{"compound": "FeCoPt2Ni3", "space_group": "P2/m", "method": "DFT-r2SCAN", "remark": "doubtful: it includes the strain energy of another functional's geometry", "energy of mixing from Co2Pt2Ni3 and Fe2Pt2Ni3 in the R-3m structure [meV/atom]": -18.64}